zirconium hafnium nitride (ZrHf5N6) (space group C2/m) was studied in PET-MAD-S 1.6 (machine-learned potential), where its formation energy from the elements equals -1.92 eV/atom.
Within PW91, molybdenum nickel boride (Mo3NiB3) (space group Cmcm) (remark: doubtful: it includes the strain energy of another functional's geometry) is found to have a formation energy from the elements of -0.51 eV/atom.
Within DFT-LDA, O4SbTa (space group Pnna) (remark: doubtful: it includes the strain energy of another functional's geometry) is found to have a formation energy from the elements of -2.58 eV/atom.
Within r2SCAN meta-GGA, CNZr2 (space group R-3m) is found to have a formation energy from the elements of -1.59 eV/atom.